Computed values

DFT (r2SCAN) gives Zr5Ru6In (space group Immm) a field gradient Vzz (In) of -1.01 ×10²¹ V/m², a field gradient's asymmetry (In) of 0.42, a quadrupole coupling size (In) of 18.8 MHz and a highest NQR line (In) of 3.09 MHz.

DFT (r2SCAN) predicts that Co4Fe3Mn (space group Im-3m, #229) has a field gradient Vzz (Mn) of 0.00 ×10²¹ V/m², a field gradient Vzz (Fe) of -0.93 ×10²¹ V/m², a field gradient's asymmetry (Fe) of 0.00, a field gradient Vzz (Co) of -1.42 ×10²¹ V/m², a field gradient's asymmetry (Co) of 0.00 and a quadrupole coupling size (Co) of 14.4 MHz.

DFT (r2SCAN) predicts that AlFe8Hf3 (space group R3m, #160) has a field gradient Vzz (Al) of -0.09 ×10²¹ V/m², a field gradient's asymmetry (Al) of 0.00, a quadrupole coupling size (Al) of 0.327 MHz and a highest NQR line (Al) of 0.098 MHz.

DFT (r2SCAN) predicts that BaP2W2 (space group I4/mmm, #139) has a field gradient Vzz (Ba) of -10.7 ×10²¹ V/m², a field gradient's asymmetry (Ba) of 0.00, a quadrupole coupling size (Ba) of 61.1 MHz, a highest NQR line (Ba) of 30.5 MHz, a field gradient Vzz (W) of 12.9 ×10²¹ V/m² and a field gradient's asymmetry (W) of 0.00.